Calculated properties

1. Mg9In4 (I4/m): DFT-r2SCAN absorption of a small sphere in water (400 to 700 nm) 5.9 μm²/μm³, absorption of a small sphere in water (700 to 1350 nm) 1.5 μm²/μm³